| crystal | symmetry | case | experiment | theory | remark | result |
|---|---|---|---|---|---|---|
| HfNb₂C₂ | C2/m, No. 12 | substitutional molybdenum on the niobium site, 1 of 14 replaced | - | r2SCAN+rVV10+SOC | - | density of states within about 0.4 eV of the Fermi level 0.297 states/eV per atom |
| Sc3Hf4Zr4 | Immm | - | - | PBEsol | - | density of states within about 0.4 eV of the Fermi level 1.362 states/eV per atom; shear modulus (Hill average) 37.20 GPa; Young's modulus (Hill average) 97.39 GPa; Poisson's ratio (Hill average) 0.309; longitudinal speed of sound in a polycrystal 4.034 km/s; transverse speed of sound in a polycrystal 2.120 km/s |
| PdPtNi₂Ge₂ | P2₁/m, No. 11 | - | - | N12 | - | density of states within about 0.4 eV of the Fermi level 0.246 states/eV per atom |
| ZrTaV₂Ge₂ | P4mm, No. 99 | substitutional titanium on the zirconium site, 1 of 4 replaced | - | rev-vdW-DF2 | - | density of states within about 0.4 eV of the Fermi level 0.507 states/eV per atom |
| Ta₅As₂P₃ | P-6m2, No. 187 | substitutional silicon on the arsenic site, 1 of 6 replaced | - | MGGAC | doubtful | density of states within about 0.4 eV of the Fermi level 0.244 states/eV per atom |
| MgRu₆As₄ | P-6m2, No. 187 | neutral magnesium-on-ruthenium antisite (4-fold site), 33-site supercell | - | r²SCAN | - | density of states within about 0.4 eV of the Fermi level 0.548 states/eV per atom |
| PtPS | P2₁3, No. 198 | - | - | PBEsol | - | density of states within about 0.4 eV of the Fermi level 0.492 states/eV per atom; shear modulus (Hill average) 45.60 GPa; Young's modulus (Hill average) 124.3 GPa; elastic constant C11 210.0 GPa; elastic constant C12 122.4 GPa; elastic constant C44 46.87 GPa |
| MgSc₄In₃ | Pmma, No. 51 | substitutional tantalum on the scandium site (site 2 of 2), 1 of 16 replaced | - | PBEsol | - | density of states within about 0.4 eV of the Fermi level 0.834 states/eV per atom |
| Sr3Pd4Sb4 | Immm | neutral Pd vacancy (3-fold site), 33-atom cell | - | r2SCAN+SOC | - | density of states within about 0.4 eV of the Fermi level 0.457 states/eV per atom |
| Sr₂Pt₃AuGa₄ | C222, No. 21 | substitutional aluminum on the gallium site (site 1 of 3), 1 of 12 replaced | - | r2SCAN+SOC | - | density of states within about 0.4 eV of the Fermi level 0.468 states/eV per atom |
| Ag₁₂InAu₃ | Im-3m, No. 229 | - | - | r²SCAN | - | density of states within about 0.4 eV of the Fermi level 0.248 states/eV per atom; energy of mixing from Ag3In and Ag3Au in the Pm-3m structure -2.757 meV/atom |
| Y₂Pt₂In₃ | C2/m, No. 12 | neutral yttrium-site vacancy, 28-site supercell | - | PBEsol | - | density of states within about 0.4 eV of the Fermi level 0.578 states/eV per atom |
| MoPt₁₂In₃ | P4/mmm, No. 123 | - | - | r2SCAN+SOC | - | density of states within about 0.4 eV of the Fermi level 0.580 states/eV per atom |
| La2Pt4Ga3Si | C222 | Hg substituting for Ga (5-fold site), 1 in 9 | - | PBEsol | - | density of states within about 0.4 eV of the Fermi level 0.504 states/eV per atom |
| MgZrPtPd | F-43m | neutral Pd-on-Pt antisite, 32-atom cell | - | HISS | - | density of states within about 0.4 eV of the Fermi level 0.466 states/eV per atom |
| BaCa3Al8 | Cm | - | - | r²SCAN | - | density of states within about 0.4 eV of the Fermi level 0.474 states/eV per atom |
| MgCu6Al | P-6m2 | Hg substituting for Al, 1 in 6 | - | HSE06 | - | density of states within about 0.4 eV of the Fermi level 0.237 states/eV per atom |
| HfCr₆P₄ | P-6m2, No. 187 | - | - | r²SCAN | - | density of states within about 0.4 eV of the Fermi level 0.951 states/eV per atom |
| La₈Ir₃PdAu₄ | R-3m, No. 166 | - | - | PBEsol | - | density of states within about 0.4 eV of the Fermi level 0.546 states/eV per atom |
| GdFeO3-type BiMnO₃ | - | - | BiMnO3 (monoclinic perovskite, C2): ordered moment 3.2 μB (for Mn, 20 K, neutron powder diffraction) | LDA | - | density of states within about 0.4 eV of the Fermi level 0.230 states/eV per atom; spin polarisation near the Fermi level 34.68 %; largest spin moment on one atom 3.531 μB |
| La₂IrRhP₂O₂ | P-4m2, No. 115 | - | - | PBEsol | - | density of states within about 0.4 eV of the Fermi level 0.436 states/eV per atom |
| Zr5NbCN5 | P4/mmm | - | - | r²SCAN | - | density of states within about 0.4 eV of the Fermi level 0.278 states/eV per atom |
| Ba₂Ag₄Bi₃Sb | C222, No. 21 | - | - | LDA | - | density of states within about 0.4 eV of the Fermi level 0.360 states/eV per atom |
| CaAgAl₆ | P4/mmm, No. 123 | neutral aluminum-site vacancy (5-fold site), 32-site supercell | - | HSE06 | - | density of states within about 0.4 eV of the Fermi level 0.237 states/eV per atom |
| SrPdZnGe₂ | I-4m2, No. 119 | substitutional indium on the palladium site, 1 of 5 replaced | - | r²SCAN | - | density of states within about 0.4 eV of the Fermi level 0.277 states/eV per atom |
| SnGe₄ | C2/m, No. 12 | - | - | LDA | doubtful | density of states within about 0.4 eV of the Fermi level 0.147 states/eV per atom |
| Hf₅Si₃ | P-31m, No. 162 | - | - | LDA | - | density of states within about 0.4 eV of the Fermi level 0.495 states/eV per atom |
| MgPtPd₂ | P4/mmm, No. 123 | substitutional copper on the palladium site, 1 of 16 replaced | - | PBEsol | - | density of states within about 0.4 eV of the Fermi level 0.802 states/eV per atom |
| BaCaAg₂Zn₂ | C2/m, No. 12 | substitutional strontium on the calcium site, 1 of 4 replaced | - | HSE06 | - | density of states within about 0.4 eV of the Fermi level 0.574 states/eV per atom |
| Sr₂ZnIn₂ | C2/m, No. 12 | substitutional gallium on the zinc site, 1 of 6 replaced | - | HSE06 | - | density of states within about 0.4 eV of the Fermi level 0.525 states/eV per atom |
| Ba₆RhSb₂ | P31m, No. 157 | neutral rhodium-on-antimony antisite, 27-site supercell | - | r²SCAN | - | density of states within about 0.4 eV of the Fermi level 0.753 states/eV per atom |
| gamma-TiAl | - | - | - | PBEsol | - | density of states within about 0.4 eV of the Fermi level 0.891 states/eV per atom |